Q: What does B2GP-PLYP-D3(BJ)//ωB97X-D3(BJ) give for the gas-phase dissociative electron attachment e⁻ + InH(NEt2) → InH + NEt2⁻ (remark: not checked against measurements)?
A: The thermochemical threshold at 0 K is 0.45 eV.

Task: estimate the B2GP-PLYP-D3(BJ)//ωB97X-D3(BJ) result for the ion-pair channel e⁻ + NSi2H6(g) → SiH3N⁺(g, rearranged) + SiH3⁻(g) + e⁻ (parent molecule: disilylaminyl radical) (remark: not checked against measurements).
Answer: thermochemical threshold at 0 K 9.76 eV

Q: What does r2SCAN-D4//ωB97X-D3(BJ) give for the gas-phase dissociative electron attachment e⁻ + AuMe(PF3) → Au(PF3)⁻ + CH3 (remark: not checked against measurements)?
A: The thermochemical threshold at 0 K is 1.06 eV.

Q: What does r2SCAN-D4//ωB97X-D3(BJ) give for dissociative ionization of gaseous GeF2I2 into GeFI2 + F⁺ + 2 e⁻ by electron impact (remark: not checked against measurements)?
A: The thermochemical threshold at 0 K is 22.37 eV.

Q: What does B2GP-PLYP-D3(BJ)//ωB97X-D3(BJ) give for electron-impact cracking of Hf(SiCl3)Cl3 gas to HfCl3⁺ + SiCl3 + 2e⁻ (remark: not checked against measurements)?
A: The thermochemical threshold at 0 K is 10.63 eV.

Task: estimate the r2SCAN-D4//ωB97X-D3(BJ) result for the gas-phase ion-pair formation e⁻ + AlH3(OMe2) → AlH3⁻ + Me2O⁺ + e⁻ (remark: not checked against measurements).
Answer: thermochemical threshold at 0 K 9.90 eV

Q: What does PBE0-D3(BJ)//ωB97X-D3(BJ) give for the gas-phase ion-pair formation e⁻ + AlHCl → AlCl⁺ + H⁻ + e⁻ (remark: not checked against measurements)?
A: The thermochemical threshold at 0 K is 10.09 eV.

Q: What does B2GP-PLYP-D3(BJ)//ωB97X-D3(BJ) give for the gas-phase dissociative ionization e⁻ + AlCl3(NHMe2) → AlCl2(NHMe2) + Cl⁺ + 2 e⁻ (remark: not checked against measurements)?
A: The thermochemical threshold at 0 K is 18.25 eV.

Q: What does r2SCAN-D4//ωB97X-D3(BJ) give for the gas-phase dissociative electron attachment e⁻ + SnH2(tBu) → SnH2⁻ + tBu (remark: not checked against measurements)?
A: The thermochemical threshold at 0 K is -0.10 eV.

Task: estimate the B2GP-PLYP-D3(BJ)//ωB97X-D3(BJ) result for the gas-phase dissociative ionization e⁻ + MoCpH(CO)2 → MoH(CO)2⁺ + Cp + 2 e⁻ (remark: not checked against measurements; a ground state's spin is unsure).
Answer: thermochemical threshold at 0 K 12.19 eV

Q: What does B2GP-PLYP-D3(BJ)//ωB97X-D3(BJ) give for the gas-phase dissociative ionization e⁻ + GeH3(OiPr) → GeH2(OiPr)⁺ + H + 2 e⁻ (remark: not checked against measurements)?
A: The thermochemical threshold at 0 K is 10.43 eV.

Task: estimate the B2GP-PLYP-D3(BJ)//ωB97X-D3(BJ) result for the gas-phase dissociative electron attachment e⁻ + Zr(SiMe3)Cl3 → Zr(SiMe3)Cl2 + Cl⁻ (remark: not checked against measurements).
Answer: thermochemical threshold at 0 K 1.83 eV

Task: estimate the r2SCAN-D4//ωB97X-D3(BJ) result for dissociative ionization of gaseous SnBr2I into SnBrI + Br⁺ + 2 e⁻ by electron impact (remark: not checked against measurements).
Answer: thermochemical threshold at 0 K 13.53 eV

Q: What does r2SCAN-D4//ωB97X-D3(BJ) give for the gas-phase ion-pair formation e⁻ + Ta(tBu)Cl4 → TaCl4⁻ + tBu⁺ + e⁻ (remark: not checked against measurements; a ground state's spin is unsure)?
A: The thermochemical threshold at 0 K is 6.81 eV.

Task: estimate the ωB97M-V//ωB97X-D3(BJ) result for the electron-induced ion-pair dissociation of gaseous GaCl(NH3) into NH3⁺ and GaCl⁻ (remark: not checked against measurements).
Answer: thermochemical threshold at 0 K 10.34 eV

Q: What does ωB97M-V//ωB97X-D3(BJ) give for the gas-phase ion-pair formation e⁻ + AuMe(CO) → Au(CO)⁺ + CH3⁻ + e⁻ (remark: not checked against measurements)?
A: The thermochemical threshold at 0 K is 10.77 eV.

Task: estimate the r2SCAN-D4//ωB97X-D3(BJ) result for the gas-phase dissociative ionization e⁻ + SiF2(NiPr2) → SiF(NiPr2)⁺ + F + 2 e⁻ (remark: not checked against measurements).
Answer: thermochemical threshold at 0 K 12.85 eV

Task: estimate the r2SCAN-D4//ωB97X-D3(BJ) result for the gas-phase dissociative ionization e⁻ + Sn(OtBu)2 → Sn(OtBu) + OtBu⁺ (rearranged) + 2 e⁻ (remark: not checked against measurements).
Answer: thermochemical threshold at 0 K 9.36 eV

Task: estimate the B2GP-PLYP-D3(BJ)//ωB97X-D3(BJ) result for the gas-phase dissociative ionization e⁻ + Hf(NMe2)(OMe) → Hf(OMe) + NMe2⁺ + 2 e⁻ (remark: not checked against measurements; a ground state's spin is unsure; the ion is taken intact, though it has a lower isomer).
Answer: thermochemical threshold at 0 K 12.80 eV

Q: What does B2GP-PLYP-D3(BJ)//ωB97X-D3(BJ) give for the HfOI + I⁻ channel of DEA to gaseous HfOI2 (remark: not checked against measurements)?
A: The thermochemical threshold at 0 K is 0.75 eV.

Task: estimate the ωB97M-V//ωB97X-D3(BJ) result for the gas-phase dissociative electron attachment e⁻ + Zr(NH2)3(NMe2) → Zr(NH2)2(NMe2) + NH2⁻ (remark: not checked against measurements).
Answer: thermochemical threshold at 0 K 3.59 eV

Q: What does ωB97M-V//ωB97X-D3(BJ) give for the electron-induced heterolytic cleavage SiClI → SiCl⁺ + I⁻ in the gas phase (remark: not checked against measurements)?
A: The thermochemical threshold at 0 K is 7.11 eV.

Q: What does B2GP-PLYP-D3(BJ)//ωB97X-D3(BJ) give for the gas-phase dissociative electron attachment e⁻ + CrO2F2 → CrO2F + F⁻ (remark: not checked against measurements; the double hybrid and the other functionals disagree; spin-contaminated)?
A: The thermochemical threshold at 0 K is 4.00 eV.

Task: estimate the CCSD(T)//ωB97X-D3(BJ) result for the WCl3 + Br⁻ channel of DEA to gaseous WCl3Br (remark: not checked against measurements).
Answer: thermochemical threshold at 0 K -0.13 eV